DFT results

| crystal | space group | case | theory | remark | phonon thermal conductivity κph in the direction where it is highest, from the Boltzmann equation with r2SCAN+U at 300 K [W m⁻¹ K⁻¹] | κl,avg (300 K, isotopically pure, BTE, r²SCAN+U) [W m⁻¹ K⁻¹] | κph,a (300 K, r2SCAN+U BTE) [W m⁻¹ K⁻¹] | b-axis lattice thermal conductivity κl at T = 300 K from Boltzmann transport theory at the r²SCAN+U level [W m⁻¹ K⁻¹] | r²SCAN+U Boltzmann transport lattice thermal conductivity κ_lat along [001] at 300 K [W m⁻¹ K⁻¹] |
|---|---|---|---|---|---|---|---|---|---|
| Ba2LaCu2NbO8 | Ima2, #46 | temperature: 300 | r²SCAN+U | without scattering by spins | 4.40 | 3.69 | 2.24 | 4.40 | 4.37 |
| MgFeBr4 | P-1, #2 | temperature: 300 | r²SCAN+U+rVV10 | without scattering by spins | 3.92 | 2.69 | 3.81 | 0.67 | 3.54 |